crystal & space group & case & theory & remark & result \\
\hline
a-InGaZnO (In:Ga:Zn = 1:3:6) & - & O atom (bonded to 1 In and 3 Zn; 2.64 Å from the defect) at an O vacancy (charge 0; the missing O was bonded to 1 Ga and 3 Zn; nearest metals Zn at 1.4 Å, Zn at 1.6 Å, Zn at 2.0 Å, Ga at 2.5 Å and Zn at 2.9 Å) & r²SCAN & not checked against measurements; a learned potential made the glass; with the core hole its sign may differ & O 1s binding energy shift in the initial-state approximation, relative to the O mean in the pristine film -0.23 eV; initial-state O 1s core-level binding energy shift relative to the same atom in the defect-free structure 0.03 eV \\
O_i in amorphous Ga2O3 & - & site whose q = 0 relaxed structure is a peroxide, Ga–O distances 1.97 and 1.98 Å to one O and 1.94 and 1.95 Å to its partner, n-type limit with EF at the CBM, ½O2 reservoir & r²SCAN & a learned potential made the glass; not checked against measurements, and a related check on crystals missed; one site in one model & E_f (q = 0) 0.80 eV; E_f (q = -2) -2.01 eV \\
oxidation of the Si–Ge bond in SiGe (modeled by the cluster Si(GeH3)(OH)2-GeH3) by H2O2 combined with HF in aqueous solution & - & 3 further explicit waters, etchant at 1 mol/L, its parts already together, an alternative to the lowest path found, multistep oxidation & r2SCAN-D4/SMD//B3LYP-D4 & this method missed its lab check; ωB97M-V's barriers for Ge and SiGe are far above those from measured etch rates & Gibbs free energy barrier at 25 °C (largest rise from the reactants or any preceding minimum) 62.5 kJ/mol \\
clean NiSi(010) (Pnma setting, b the shortest axis) & - & surface Ni atom (bonded to 4 Si, and to Ge of the adsorbate; 0.1 Å above the adsorbate-free surface's top heavy atom) beside reacted GeCl4 (split into Cl3Ge (on Ni and Si) and Cl (on Si)), coverage = 0.89/nm2 & r2SCAN on r2SCAN+rVV10 geometries & the thin slab distorts; the surface is metastable, as it has a lower form; other products may be lower & atoms-in-molecules (AIM) charge on Ni in the ground state -0.53 e; final-state partial charge on Ni from Bader analysis, including the charge of the core hole -0.14 e \\
freestanding anatase (I41/amd) TiO2 (100) slab with 8 cation layers & - & pristine surface & r2SCAN+rVV10 & not checked against measurements; these methods wrongly put other TiO2 phases below rutile & energy relative to bulk rutile (P42/mnm) 267.6 meV per cation; excess energy of the underlying bulk polymorph over bulk rutile (P42/mnm) -4.3 meV per cation \\
zinc-blende BN & - & C substituting for B, charge -1, atom: N with 1 C at 1.48 Å and 3 B at 1.54 Å, 1.5 Å from the defect & r2SCAN ΔSCF & such values missed their lab check & N 1s binding energy shift with respect to the pristine bulk -0.20 eV; initial-state contribution to the N 1s core-level shift relative to the perfect crystal 0.00 eV; ΔEB(N 1s) due to final-state effects (vs. the pristine host) -0.20 eV \\
gas-phase dissociation AlMe(acac)⁺ → Al(acac)⁺ + CH3 & - & acac: acetylacetonato & ωB97M-V//ωB97X-D3(BJ) & not checked against measurements & ΔE_diss(0 K) 3.93 eV \\
second intermediate in the aqueous cleavage of the Si-O bond of Si(OH)F2-OSiH3 (a cluster model of SiO2) by HF2⁻ with NH4⁺ & - & 3 further explicit waters, etchant at 1 mol/L, its parts already together, associative path; at this point: adduct & B3LYP-D4/C-PCM & - & length of the Si–O bond to the leaving group 1.735 Å \\
bare MgO(100) & - & etch step CH3F(g) → CH3 (on 1 O) + F (on 1 Mg) (CH3F breaking its C-F bond), 1.41 nm² cell & rev-vdW-DF2//r2SCAN+rVV10 & not checked against measurements & E_ads of the reactant (negative if bound) -0.33 eV; ΔE_rxn from isolated reactants to product -0.24 eV \\
amorphous Ga-Zn-O with Ga:Zn = 5:1 & - & O atom (bonded to 2 Ga and 1 Zn; 3.11 Å from the defect) at interstitial H (charge +1; as a hydroxyl; nearest metals Ga at 2.3 Å, Ga at 2.4 Å, Zn at 2.4 Å, Ga at 2.7 Å and Ga at 2.8 Å) & r²SCAN & such values missed their lab check; a learned potential made the glass & ¹⁷O quadrupolar coupling constant C_Q 5.76 MHz; electric-field-gradient (EFG) asymmetry η 0.41 \\
clean (001)-oriented C54 TiSi2 surface & - & C atom (bonded to 3 H and C; C-C 1.52 Å) of intact adsorbed acetylacetone (enol), coverage = 0.64/nm2 & r2SCAN+rVV10 & the thin slab distorts; the surface is metastable, as it has a lower form & shortest C–H bond 1.09 Å; maximum C–H bond length 1.10 Å; z coordinate relative to the highest non-hydrogen atom of the slab without adsorbate 2.6 Å \\
a shorted capacitor of wurtzite Al0.67Sc0.33N (0001) between Co-ended CoAl(001) electrodes & - & 8 cation planes thick, ordered alloy with zigzag chains of the rarer cation, CsCl-type CoAl strained to fit the film, abrupt single-domain model & r2SCAN+rVV10 & not checked against measurements & lower principal misfit strain in the electrode fitted to the film (+ tensile, − compressive) 0.1 %; major principal strain imposed on the electrode to fit the film (positive in tension) 4.5 % \\
Ti2AlN & P63/mmc & H migration by the interstitial mechanism, no tunneling, in the fastest direction, within the (001) plane & RPBE + harmonic transition-state theory on rescaled r2SCAN geometries and vibrations & not checked against measurements & base-10 logarithm of the diffusivity D (m²/s) at 100 °C -11.6; base-10 logarithm of the diffusivity D (m²/s) at 400 °C -9.3; base-10 logarithm of the diffusivity D (m²/s) at 800 °C -8.2; apparent activation energy of the diffusion coefficient at 400 °C 0.38 eV; log10 D0 (D0 in m²/s, T = 400 °C) -6.4 \\
monoclinic HfO2 & - & missing O atom, oxygen site having 3 hafnium neighbours, mean distance 2.08 Å, excess of spin-up over spin-down worth 1 μB at charge +1 and 0 μB at charge 0, charge 0 relaxed to a metastable form & r2SCAN + one-dimensional multiphonon theory with HSE06 coupling & other routes probably dominate; such values missed their lab check badly, and real capture can be far faster & direct multiphonon electron capture cross-section at 300 K, charge state +1 3.5e-16 cm² \\
a-InGaZnO (In:Ga:Zn = 2:1:3) & - & Zn atom (bonded to 5 O at 1.97 to 2.48 Å), undefected host, quenched structure no. 2 & HSE06 on r2SCAN geometries & such values missed their lab check; a learned potential made the glass & ⁶⁷Zn quadrupolar coupling constant C_Q 16.3 MHz \\
TiAl & P4/mmm & randomly placed Al atoms on Ti sites, 5.9 per 100 lattice sites, or 12% of the Ti sites & r2SCAN on PBEsol geometries & - & N(EF) 0.64 states/(eV atom) \\